Mg4Zn3O7 in Cmmm, carriers: electrons by HSE06 -> smallest principal electron effective mass (HSE06) 0.29 mₑ, maximum eigenvalue of the electron effective mass tensor at the HSE06 level 0.31 mₑ, assured electron DOS mass mde calculated with the HSE06 hybrid functional 0.29 mₑ, HSE06 Fermi surface complexity factor for electrons 1, assured HSE06 conduction-band complexity factor 1, smallest HSE06 direct gap between the first and second conduction bands near the band edge 1.23 eV
In3SbAsP in Cm, carriers: electrons by HSE06 -> smallest principal electron effective mass (HSE06) 0.04 mₑ, maximum eigenvalue of the electron effective mass tensor at the HSE06 level 0.05 mₑ, assured electron DOS mass mde calculated with the HSE06 hybrid functional 0.04 mₑ, HSE06 Fermi surface complexity factor for electrons 0.8, assured HSE06 conduction-band complexity factor 0.8, smallest HSE06 direct gap between the first and second conduction bands near the band edge 1.74 eV
Sc2Ga5RhO12 in P-1, carriers: electrons by HSE06 -> smallest principal electron effective mass (HSE06) 0.59 mₑ, assured electron DOS mass mde calculated with the HSE06 hybrid functional 1.79 mₑ, HSE06 Fermi surface complexity factor for electrons 2.1, assured HSE06 conduction-band complexity factor 2.1, smallest HSE06 direct gap between the first and second conduction bands near the band edge 0.27 eV, smallest HSE06 direct gap between the first and second conduction bands near the band edge (up to 5 eV) 0.27 eV
ZnRe2N4 in P63/mmc, carriers: electrons by HSE06 -> smallest principal electron effective mass (HSE06) 0.26 mₑ, assured electron DOS mass mde calculated with the HSE06 hybrid functional 1.73 mₑ, HSE06 Fermi surface complexity factor for electrons 9.2, assured HSE06 conduction-band complexity factor 9.2, smallest HSE06 direct gap between the first and second conduction bands near the band edge 0.02 eV, smallest HSE06 direct gap between the first and second conduction bands near the band edge (up to 5 eV) 0.02 eV
ZnGa4SnSi3O15 in P21/m, carriers: electrons by HSE06 -> smallest principal electron effective mass (HSE06) 0.36 mₑ, maximum eigenvalue of the electron effective mass tensor at the HSE06 level 0.64 mₑ, assured electron DOS mass mde calculated with the HSE06 hybrid functional 0.47 mₑ, HSE06 Fermi surface complexity factor for electrons 1, assured HSE06 conduction-band complexity factor 1, smallest HSE06 direct gap between the first and second conduction bands near the band edge 1.43 eV
Mo2Re3O2N8H5 in Cm, carriers: electrons by HSE06 -> smallest principal electron effective mass (HSE06) 0.31 mₑ, assured electron DOS mass mde calculated with the HSE06 hybrid functional 1.34 mₑ, HSE06 Fermi surface complexity factor for electrons 7.8, assured HSE06 conduction-band complexity factor 4.4, smallest HSE06 direct gap between the first and second conduction bands near the band edge 0.35 eV, smallest HSE06 direct gap between the first and second conduction bands near the band edge (up to 5 eV) 0.35 eV
SrCa5Cd2O8 in Cmmm, carriers: electrons by HSE06 -> smallest principal electron effective mass (HSE06) 0.32 mₑ, maximum eigenvalue of the electron effective mass tensor at the HSE06 level 0.38 mₑ, assured electron DOS mass mde calculated with the HSE06 hybrid functional 0.35 mₑ, HSE06 Fermi surface complexity factor for electrons 1, assured HSE06 conduction-band complexity factor 1, smallest HSE06 direct gap between the first and second conduction bands near the band edge 1.91 eV
Ga2Ge2O7 in C2/c, carriers: electrons by HSE06 -> smallest principal electron effective mass (HSE06) 0.32 mₑ, maximum eigenvalue of the electron effective mass tensor at the HSE06 level 0.35 mₑ, assured electron DOS mass mde calculated with the HSE06 hybrid functional 0.33 mₑ, HSE06 Fermi surface complexity factor for electrons 1, assured HSE06 conduction-band complexity factor 1, smallest HSE06 direct gap between the first and second conduction bands near the band edge 2.37 eV
Ga3AlO6 in P21/m, carriers: electrons by HSE06 -> smallest principal electron effective mass (HSE06) 0.30 mₑ, maximum eigenvalue of the electron effective mass tensor at the HSE06 level 0.35 mₑ, assured electron DOS mass mde calculated with the HSE06 hybrid functional 0.32 mₑ, HSE06 Fermi surface complexity factor for electrons 1, assured HSE06 conduction-band complexity factor 1, smallest HSE06 direct gap between the first and second conduction bands near the band edge 1.64 eV
Li2GdScNb20O32 in P1, carriers: electrons by HSE06 (remark: without spin-orbit coupling) -> smallest principal electron effective mass (HSE06) 3.27 mₑ, maximum eigenvalue of the electron effective mass tensor at the HSE06 level 11.71 mₑ, assured electron DOS mass mde calculated with the HSE06 hybrid functional 4.78 mₑ, HSE06 Fermi surface complexity factor for electrons 1.1, assured HSE06 conduction-band complexity factor 1.1, smallest HSE06 direct gap between the first and second conduction bands near the band edge 0.07 eV
HfAuIn in F-43m, carriers: electrons by HSE06 -> smallest principal electron effective mass (HSE06) 0.37 mₑ, maximum eigenvalue of the electron effective mass tensor at the HSE06 level 0.37 mₑ, assured electron DOS mass mde calculated with the HSE06 hybrid functional 0.95 mₑ, HSE06 Fermi surface complexity factor for electrons 4.2, assured HSE06 conduction-band complexity factor 4.2, smallest HSE06 direct gap between the first and second conduction bands near the band edge 1.56 eV
Ga5IrSi3O15 in P21/m, carriers: both by HSE06 -> smallest principal electron effective mass (HSE06) 0.36 mₑ, maximum eigenvalue of the electron effective mass tensor at the HSE06 level 0.44 mₑ, assured electron DOS mass mde calculated with the HSE06 hybrid functional 0.40 mₑ, HSE06 Fermi surface complexity factor for electrons 1, assured HSE06 conduction-band complexity factor 1, smallest HSE06 direct gap between the first and second conduction bands near the band edge 0.84 eV